Simulation summary

[harmonic transition-state theory on rev-vdW-DF2] reaction Ru(dmpd)* → Ru* + dmpd* on Ru(0001), dmpd: 2,4-dimethylpentadienyl (remark: this method missed its lab check on barriers; the barrier may be too low, as DFT didn't follow the whole path): log10 of the forward rate constant in s⁻¹ (200 °C) = 4.7, log10 of the forward rate constant in s⁻¹ (300 °C) = 6.0, log10 of the forward rate constant in s⁻¹ (400 °C) = 6.8, log10 of the backward rate constant in s⁻¹ (300 °C, per site at unit coverages) = 2.7
[r2SCAN+rVV10] bare Mo(110), inhibitor layer of methoxytrimethylsilane (bound by SiMe3(OMe) → SiC4H11O* + ½ H2), 1.54 nm² cell, 0.7 molecules per nm²: mean length of the C-Mo bonds to the surface = 2.45 Å, mean length of the O-Mo bonds to the surface = 2.17 Å, mean Bader charge of a molecule's largest adsorbed fragment = -0.55 e, change in the cell's dipole moment from the uninhibited surface (positive if its positive end points outward) = 0.68 e Å
[HSE06] InGaZnO4 [P2/m], W on In's site next to Zn on Ga's site, with its cations ordered, in its lowest form at each charge (remark: the supercell may bias an open shell's anisotropy; not checked against measurements): change in formation energy at a hydrostatic volume change of -1.5% (charge 0) = 9 meV, change in formation energy at -2% biaxial strain in the (001) plane (charge 0) = -6 meV, change in formation energy at -1% strain under uniaxial stress along [100] (charge 0) = 6 meV, change in formation energy at +1% strain under uniaxial stress along [100] (charge 0) = -3 meV
[ωB97M-V//ωB97X-D3(BJ)] the gas-phase silylation NbF5 + SiHCl3 → Nb(SiCl3)F4 + HF: Eckart tunneling factor at the highest transition state (100 °C) = 1.3, Eckart tunneling factor at the highest transition state (200 °C) = 1.2, Eckart tunneling factor at the highest transition state (300 °C) = 1.1, Eckart tunneling factor at the highest transition state (400 °C) = 1.1
[r2SCAN+rVV10] adsorbate-free (111) surface of CoSi₂ with Si/Co/Si as its top three atomic layers, surface Si atom (bonded to H, 3 Co and 3 Si; level with the adsorbate-free surface's top heavy atom) beside reacted SiH3(NMe2) (split into C2H8NSi (on Co and Si) and H (on Co and Si)), surface coverage 0.91 nm⁻² (remark: other products may be lower): bond length Si-H = 1.71 Å, shortest bond length Si-Co = 2.20 Å, longest bond length Si-Co = 2.24 Å, shortest bond length Si-Si = 2.59 Å, longest bond length Si-Si = 2.61 Å
[HSE06 + Boltzmann transport with a constant relaxation time] Rb4Au7Sn2 [R-3m], r2SCAN structure (remark: the same calculation in r2SCAN missed its lab check on Hall coefficients for a constant mean free path): ordinary weak-field Hall coefficient at 295 K (negative if electron-like) (field along a) = -4.95 ×10⁻¹⁰ m³/C, ordinary weak-field Hall coefficient at 295 K (negative if electron-like) (field along c) = -28.8 ×10⁻¹⁰ m³/C, ordinary weak-field Hall coefficient at 295 K (negative if electron-like) (averaged over directions) = -12.9 ×10⁻¹⁰ m³/C
[scalar-relativistic LDA] an isolated pair of neutral Cu and Zr atoms, lowest electronic state found, relative to the separate atoms (remark: not checked against measurements): interaction energy (0.6 Å apart) = 1014.4 eV, interaction energy (0.7 Å apart) = 548.1 eV, interaction energy (0.8 Å apart) = 309.7 eV, interaction energy (0.9 Å apart) = 183.5 eV, interaction energy (1 Å apart) = 112.0 eV, interaction energy (1.1 Å apart) = 69.03 eV
[LAK ΔSCF on r2SCAN geometries] In-Ga-Zn oxide (amorphous, 3:1:2 metal atomic ratio), In atom (neighbours O at 2.05, 2.06, 2.19, 2.30 and 2.32 Å; nearest metal Zn at 2.94 Å), undefected host, quenched structure no. 1 (remark: not checked against measurements; a learned potential made the glass): core-level In 3d binding-energy shift (relative to its element's mean in the defect-free film) = 0.29 eV
[PBE0-D3(BJ)//ωB97X-D3(BJ)] gas-phase protolysis Pt(MeCp)(CH3)3 + CH3CH(CH3)OH → Pt(CH3CH(CH3)O)(MeCp)(CH3)2 + CH4 (remark: the same calculation in ωB97M-V missed its lab check on transition metals' reaction enthalpies): reaction enthalpy at 298 K = 25.9 kJ/mol
[r2SCAN+rVV10] Ta(110) at a terrace loading of 3.3 Br/nm², etch step *TaBr3 + *Br → TaBr4(g) (the Ta is an adatom, and takes Br from the terrace), periodic surface cell, 1.23 nm² in area (remark: a structure isn't fully relaxed; its electronic state is in doubt; the saddle may be that of another motion): Ta-Br distance at the transition state (a bond that the reaction forms) = 3.93 Å, Ta-Br distance at the transition state (a bond that the reaction breaks, shortest of 4) = 2.60 Å, Ta-Br distance at the transition state (a bond that the reaction breaks, longest of 4) = 4.21 Å, lower bound on the transition state's imaginary frequency = 44 cm-1
[HSE06 (partly with r2SCAN force constants) + T-matrix and Boltzmann transport] wurtzite AlN, Si_N defect, direction-averaged, q = -1, n_def = 1e20 cm⁻³, carrier-phonon scattering not included (remark: the same calculation in r2SCAN missed its lab check on dopants that give free carriers; the defect's scattering is probably a little low; the change in the bonds probably reaches beyond the atoms calculated): lattice thermal conductivity at 300 K (free paths limited by boundaries to 20 nm) = 26.6 W/(m K), lattice thermal conductivity at 300 K (free paths limited by boundaries to 100 nm) = 52.4 W/(m K), lattice thermal conductivity at 300 K (free paths limited by boundaries to 1000 nm) = 86.0 W/(m K)
[ωB97X-D3(BJ)] exchange reaction HfCl₄(g) + Si₂H₆(g) → HfHCl₃(g) + SiH₃SiH₂Cl(g): reaction entropy at 298 K and 1 bar = 29.2 J/(mol K), zero-point contribution to the reaction enthalpy = -1.2 kJ/mol
[r2SCAN ΔSCF on r2SCAN+rVV10 geometries] clean RuAl(110), surface Ru atom (bonded to 6 Al and 4 Ru, and to Cl of the adsorbate; 0.1 Å above the adsorbate-free surface's top heavy atom; one of 2 alike) beside intact adsorbed SiMe2Cl2, surface coverage 1.00 nm⁻² (remark: its lab check passed, but had no case like this; at best metastable, as a reacted form is lower): core-level Ru 3d5/2 binding-energy shift (relative to the substrate's own line) = 0.00 eV, initial-state part of the Ru 3d5/2 shift (relative to the substrate's own line) = 0.11 eV, final-state (screening) part of the Ru 3d5/2 shift (relative to the substrate's own line) = -0.11 eV
[r2SCAN+rVV10] bare TiN(100), inhibitor layer of hexanethiol (bound by HexSH → C6H13S* + ½ H2), 1.78 nm² cell, 0.6 molecules per nm²: work function = 2.95 eV
[transition-state theory on r2SCAN+rVV10] amorphous WO₃ surface bearing 4.1 OH groups per square nanometer, a model of the native oxide on W metal, reaction MoCl5 → MoCl4* + Cl* at a full inhibitor layer of butanethiol (bound by BuSH + OH* → C4H9S* + H2O; 4.1 per nm²), 1.46 nm² supercell, gas pressure 10 Pa (remark: not checked against measurements; from a constrained structure, not a true saddle; one patch of a glass that a learned potential made; with estimated vibrations): log10 of the prefactor of the reaction from the adsorbed state in s⁻¹ (400 °C) = 12.5, log10 of the rate constant of the reaction from the adsorbed state in s⁻¹ (400 °C) = 12.7
[PBEsol] P21/c monoclinic Hf₀.₅Zr₀.₅O₂ with 6.25% Y and 3.12% Ce cation-site substitution and 1.56% compensating O-site vacancies, zero external stress, random alloy modelled by one Zr₁₅Hf₁₄Y₂CeO₆₃ SQS: shortest edge of the pseudocubic cell = 5.160 Å, middle edge of the pseudocubic cell = 5.208 Å, longest edge of the pseudocubic cell = 5.319 Å
[ωB97M-V//ωB97X-D3(BJ)] the gas-phase dissociation MoH2Cl4⁻ (rearranged) → MoH2Cl3⁻ + Cl (remark: not checked against measurements; unsure, as CCSD(T) disagrees): dissociation energy at 0 K = 3.38 eV
[PBEsol on r2SCAN geometries] added Al atom in a-SiN:H (H content 20 at.%), defect charge +3, E_F at mid-gap, mean over cells (lowest-energy site in each) (remark: not checked against measurements; the glass is a bond-switching model; the guest binds to a flaw of the glass in some cells): solution energy (against bulk Al) = 2.42 eV, solution energy (against a free Al atom) = -1.39 eV
[HSE06] Σ3 ATGB with boundary planes (771) and (113) and tilt axis [11̄0] in cubic rock-salt MgO (remark: from thin grains and few k-points, so it can be tenths of an eV off; the two grains' band edges are offset, which narrows the gap): calculated band gap = 4.31 eV, highest occupied level relative to the bulk valence band maximum = 0.64 eV, lowest empty level relative to the bulk conduction band minimum = -1.27 eV
[r²SCAN] Cu in place of Ru at the RuAl(110) / TiN(111) (N-terminated) coincidence interface, site of lowest segregation energy, one solute atom per 1.64 nm², near-coincidence match of 13:21 surface cells, in-plane rotation 11.3°, misfit accommodated by straining TiN 1.7% and -1.2% (remark: an idealized interface, with no sites tried inside the TiN): shortest Cu-N distance from the solute = 1.95 Å, shortest Cu-Al distance from the solute = 2.53 Å, Bader charge of the Cu solute = -0.48 e, Voronoi volume of the Cu solute = 12.5 Å³
[DD-PBE0] one Cl atom replacing one O atom in amorphous In-Ga-Zn oxide (In:Ga:Zn atomic ratio 1:4:1), Ga–O bond distances of 1.83, 1.92 and 2.15 Å at this oxygen site before the defect is introduced (remark: a learned potential made the glass; not checked against measurements; one site in one model): reaction energy of filling the O vacancy (negative if favourable) (from ½Cl2, charge 0 when empty and +1 when filled, Fermi level at the conduction band minimum) = -1.15 eV, reaction energy of filling the O vacancy (negative if favourable) (from ½Cl2, charge +2 when empty and +1 when filled, Fermi level at the conduction band minimum) = -2.42 eV
[scalar-relativistic r2SCAN] Co–Os pair (neutral atoms, isolated), sign convention: + for a positive Os end, state: lowest found: dipole moment (0.35 Å apart) = -2.25 D, dipole moment (0.4 Å apart) = -0.41 D, dipole moment (0.45 Å apart) = 0.99 D, dipole moment (0.5 Å apart) = 2.03 D, dipole moment (0.6 Å apart) = 4.43 D, dipole moment (0.7 Å apart) = 0.43 D
[r2SCAN + T-matrix and Boltzmann transport] wurtzite BeO [P6₃mc], Ga_Be defect, N_defect = 1e20 cm^-3, charge state +1, free-carrier scattering omitted (remark: this method missed its lab check on dopants that give free carriers; the defect's scattering is probably a little low): mean phonon-defect scattering rate from the force-constant change alone (3 THz) = 0.23 ns⁻¹, mean phonon-defect scattering rate from the force-constant change alone (4 THz) = 0.83 ns⁻¹, mean phonon-defect scattering rate from the force-constant change alone (6 THz) = 5.9 ns⁻¹, mean phonon-defect scattering rate from the force-constant change alone (8 THz) = 33 ns⁻¹, mean phonon-defect scattering rate from the force-constant change alone (12 THz) = 53 ns⁻¹, mean phonon-defect scattering rate from the force-constant change alone (16 THz) = 37 ns⁻¹
[B3LYP-D4/C-PCM with no outer waters] aqueous species SnCl₃(H₂O)₃⁺, distorted octahedral, S = 0: O-H bond length of the most positive H = 0.976 Å, zero-point energy = 207.9 kJ/mol, coordination number of Sn = 6
[PBEsol] Cu substituting for Sc at the coincidence interface of Al3Sc(111) with Ti-terminated TiN(111), one solute atom per 0.87 nm², matched at 1:4 surface cells, rotated by 0°, TiN strained by -3.4% and -3.4% (remark: not checked against measurements; an idealized interface, with no sites tried inside the TiN): segregation energy from a substitutional site in bulk Al3Sc (negative if bound) (most stable site) = -1.18 eV
[PBEsol ΔSCF on r2SCAN+rVV10 geometries] low-cristobalite SiO₂ (101) facet terminated by single silanols at 4.9/nm², F atom (bonded to Si of the surface) of reacted ClF3 (split into ClF2HO (with OH from the slab, with no bond to the surface) and F (on Si)), surface coverage 0.61 nm⁻² (remark: not checked against measurements; other products may be lower): core-level F 1s binding-energy shift (relative to F bonded to Cl in gaseous ClF3, the mean over its unlike such atoms) = -0.75 eV
[r2SCAN on HSE06 geometries] zinc-blende SiGe [F-43m], interstitial Fe, an ordered alloy, charge 0, spin 1, about Td symmetry, nucleus: Si with 4 Ge at 2.40 Å, 9.9 Å from the atom with the most spin, mean of 12 alike (remark: the isotropic part lacks core polarization): isotropic ²⁹Si hyperfine coupling a = 1.11 MHz, axial ²⁹Si hyperfine coupling b (A∥ = a + 2b) = 0.08 MHz
[PBE0-D3(BJ)] the gas-phase reaction SiEt4 → SiEt3 + Et: bond dissociation enthalpy at 298 K = 350.9 kJ/mol, reaction entropy at 298 K and 1 bar = 210 J/(mol K)
[r2SCAN-D4/SMD//B3LYP-D4] aqueous cleavage of the Hf-O bond of Hf(OH)3-OZr(OH)3 (a cluster model of doped or mixed HfO2) by F⁻, 3 additional explicit H₂O, etchant at 1 mol L⁻¹, path starting with binding of the new group at the metal center (remark: this method missed its lab check; includes the metal's uptake of water; the metal may hold too few waters; forms with a further bridge, which can be much lower, were left out): Gibbs energy of the reactant complex relative to the separated reactants (25 °C) = -35.1 kJ/mol, Gibbs energy of the first transition state relative to the separated reactants (Hf-F forms, 25 °C) = -19.9 kJ/mol, Gibbs energy of the first intermediate relative to the separated reactants (with the bond whole and a new group other than water on the metal, 25 °C) = -94.9 kJ/mol, Gibbs energy of the second transition state relative to the separated reactants (2 H transfers, 25 °C) = -63.8 kJ/mol, Gibbs energy of the second intermediate relative to the separated reactants (with the bond whole and a new group other than water on the metal, 25 °C) = -91.5 kJ/mol, Gibbs energy of the third transition state relative to the separated reactants (Hf-O breaks, 25 °C) = -38.0 kJ/mol
[PBEsol ΔSCF on r2SCAN+rVV10 geometries] amorphous Al₂O₃ with a surface OH density of 7.2 nm⁻², surface O atom (bonded to 3 Al; accepting an H bond from O; 2.9 Å below the adsorbate-free surface's top heavy atom) beside intact adsorbed SiH2Cl2, surface coverage 0.90 nm⁻² (remark: its lab check passed, but had no case like this; one small patch, and a learned potential made the glass; the surface is metastable, as it has a lower form; a bond of the surface opens): core-level O 1s binding energy (from the vacuum level of the adsorbate-free surface, calibrated to one measured line) = 536.12 eV, core-level O 1s binding-energy shift (relative to the substrate's own line) = 0.08 eV
[r2SCAN + Boltzmann transport with a constant mean free path] trigonal Al₂SrSi₂ [P3̄m1], at the r2SCAN equilibrium geometry (remark: not checked against measurements): transverse orbital magnetoresistance Δρ/ρ (averaged over three axes, with field times mean free path at 100 T nm) = 3.4 %, transverse orbital magnetoresistance Δρ/ρ (averaged over three axes, with field times mean free path at 1000 T nm) = 150 %, longitudinal orbital magnetoresistance Δρ/ρ (averaged over three axes, with field times mean free path at 100 T nm) = 1.1 %, longitudinal orbital magnetoresistance Δρ/ρ (averaged over three axes, with field times mean free path at 1000 T nm) = 16 %
[scalar-relativistic MP2] isolated neutral Kr–Kr atom pair, lowest-energy electronic solution found, vs. two non-interacting atoms (remark: the same calculation in r2SCAN missed its lab check on noble gases' repulsion below 80 eV): interaction energy (0.6 Å apart) = 1148.1 eV, interaction energy (0.7 Å apart) = 659.9 eV, interaction energy (0.8 Å apart) = 410.9 eV, interaction energy (0.9 Å apart) = 271.6 eV, interaction energy (1 Å apart) = 185.7 eV, interaction energy (1.1 Å apart) = 128.8 eV